DFT results

| Formula | Symmetry | Case | Method | Result |
|---|---|---|---|---|
| CuAlO2 | I4mm | P = 8 GPa | LDA | DOS near E_F (about ±0.2 eV) 0.293 states/eV per atom; avg. Fermi velocity v_F 3.121 10⁵ m/s |
| Cd3HgZn2Te6 | P3m1 | - | Stillinger-Weber (force field) | compression modulus 47 GPa |